| formula | symmetry | theory | remark | E_form [eV/atom] |
|---|---|---|---|---|
| ordered Mg₁.₅Zn₀.₅ScAu | P4̄m2 | PBEsol | - | -0.5 |
| PdCuO₂ | R3̄m | RPA@r2SCAN | - | -0.4 |
| Mn₂CSb | P6₃/mmc | HSE06 | doubtful | 0.3 |
| Rb₂CdGeS₄ | I4̄ | LDA | - | -0.9 |